HgTe(110) slab [#216], 4.7 Å film; SCAN (remark: doubtful: it includes the strain energy of another functional's geometry); γ_surf 0.12 J m-2
hcp Pd(0001) slab, 11.4 Å film; GGA-PBEsol; γ_surf 1.57 J m-2 [measured: Pd (fcc, Fm-3m): mean surface energy = 2.1 J/m²]
Na3AsS4 [P-421c], (001) surface, 14.4 Å film; GGA-PBEsol (remark: doubtful: it includes the strain energy of another functional's geometry); γ_surf 0.31 J m-2
MgAu₂PbSn₂(112̄0) slab [#160], 4.6 Å film; GGA-PBEsol; γ_surf 0.66 J m-2
TiCu [P-6m2], (11-20) surface, 4.1 Å film; PET-MAD-S 1.6 (machine-learned potential); γ_surf 1.80 J m-2
ordered AlP₀.₄As₀.₆(112̄0) slab [#160], 8.0 Å film; GGA-PBE; γ_surf 0.75 J m-2
rutile TiO₂(001) slab, 8.9 Å film; GGA-PBEsol (remark: doubtful: it includes the strain energy of another functional's geometry); γ_surf 1.26 J m-2 [measured: TiO2 (rutile, P42/mnm): mean surface energy = 2.2 J/m² (surface enthalpy)]
SnO₂(100) slab [#137], 10.8 Å film; SevenNet-0 (machine-learned potential); γ_surf 0.78 J m-2
MgAu₂TiGe₂(112̄0) slab [#160], 4.3 Å film; PET-OMAD-S (machine-learned potential); γ_surf 1.15 J m-2
Co₃Si(0001) slab [#194], 5.9 Å film; GGA-PBE (remark: doubtful: it includes the strain energy of another functional's geometry); γ_surf 2.30 J m-2
Pb5Se4Te [C2/m], (100) surface, 6.3 Å film; GGA-PBE (remark: doubtful: it includes the strain energy of another functional's geometry); γ_surf 0.43 J m-2
ScGaO₃(112̄0) slab [#148], 7.8 Å film; LDA (remark: doubtful: it includes the strain energy of another functional's geometry); γ_surf 1.64 J m-2